Calculated properties

LDA predicts that Co4NiSi10 [R-3m] (+2.4% biaxial strain in the (10-10) plane) has a theoretical energy gap of 0.00 eV.

LDA gives Co2OS [R-3m, No. 166] (NSP calculation) (remark: doubtful: it includes the strain energy of another functional's geometry) an energy relative to the ferromagnetically initialized state of -2.30 meV per Co atom.

LDA gives GeZnS2 [P4mm, No. 99] (under 6 GPa) a N(E) within ~0.2 eV of E_F of 0.296 states/eV per atom and a Fermi-surface average of v_F of 5.070 10⁵ m/s.

MACE-MPA-0 (machine-learned potential) gives Cr3Mn3Zn2C2 [P4mm, No. 99] (remark: without LO-TO splitting) a top zone-centre optical mode of 638 cm-1.

WC gives ordered Sc0.5Ga0.5N [R-3m, No. 166] an electron effective mass of 0.49 m_0.

SevenNet-l3i5 (machine-learned potential) gives half-Heusler MgNiBi a softest optical mode frequency at q = 0 (negative if unstable) of 141.9 cm-1.

PBE gives rock-salt lithium bromide [Fm-3m, No. 225] a bulk modulus B of 26 GPa. Experiment gives LiBr (Fm-3m) a bulk modulus of 24.3 GPa (piston volume).

PBE predicts that an isolated sheet of ordered Hf0.75Ti0.25S2 (in-plane ε_xx = ε_yy = +1%) has a VBM depth below vacuum of 6.23 eV.